BeHgMgSe3 in Imm2, no. 44 by GGA-PBEsol → hole effective mass (harmonic mean over directions) 0.269 m₀
Rb2NaInI4 in P2/m, no. 10 by GGA-PBEsol (remark: doubtful) → hole effective mass (harmonic mean over directions) 0.996 m₀
Na2PbZnF6 in Fm-3m, no. 225 by r²SCAN → hole effective mass (harmonic mean over directions) 0.853 m₀
K3La3S3Te2Se in Cm by GGA-PBEsol → hole effective mass (harmonic mean over directions) 0.683 m₀, G_VRH 19.72 GPa, modulus of elasticity (Hill average) 49.49 GPa, maximum zone-centre vibrational frequency of the computational cell 214.3 cm⁻¹, mixing energy relative to KLaSSe and KLaSTe in the R3m structure 4.079 meV/atom, polycrystalline Poisson's ratio ν (Hill average) 0.255
Sr2LaFeO6 in Fm-3m, no. 225 by GGA-PBEsol (remark: not the ground state; doubtful) → hole effective mass (harmonic mean over directions) 1.791 m₀
CsKRb2Na4Te4 in I4mm by r²SCAN (remark: doubtful) → hole effective mass (harmonic mean over directions) 1.122 m₀
CaMgAsBr in P4/nmm, no. 129 by GGA-PBEsol → hole effective mass (harmonic mean over directions) 0.920 m₀, G_VRH 8.66 GPa, modulus of elasticity (Hill average) 24.17 GPa, c11 69.60 GPa, c12 31.72 GPa
AgLiZnTe2 in P3m1, no. 156 by GGA-PBEsol → hole effective mass (harmonic mean over directions) 0.280 m₀